## orthorhombic W3RhB3 (Cmcm), B_i (q = 0), 42-atom supercell, referenced to the pure elements
r2SCAN-L results
remark: doubtful: it includes the strain energy of another functional's geometry
formation energy: 3.45 eV